First-principles data

- double perovskite La₂MgGeO₆, calcium incorporated on the lanthanum sublattice, 1 in every 8 substituted: MACE-MPA-0 (machine-learned potential) substitution energy E_sub 1.9 eV
- θ-Al2O3 (space group C2/m): r2SCAN heat of formation -3.4 eV atom⁻¹ [experiment: Al2O3 (rhombohedral, R-3c): formation enthalpy -1675.7 kJ/mol (298 K)]